## In2AgAu3Sn3 (space group P3m1)
DFT (PBEsol) results
calculated band gap: 0.00 eV